Calculated properties

formula, case, method, remark, smallest bond length d(N–Al) [Å], maximum bond distance r_max(N–Al) [Å], N–Al bond length to the adsorbate [Å]
AlN(10-10) slab with each top Al terminated by a single NH2 and each top N by a single H, "surface N atom (bonded to 3 Al, and to Al of the adsorbate; 1.8 Å below the adsorbate-free surface's top heavy atom) beside the adsorbed product of the step N-AlMe(OiPr)* + N2H4 → N-Al(OiPr)(NHNH2)* + CH4 (earlier: AlMe2(OiPr) monomer binds at N-H and loses Me as CH4), surface concentration Γ = 1.08 nm⁻²", r²SCAN+rVV10, the product may have lower forms, 1.85, 1.87, 1.94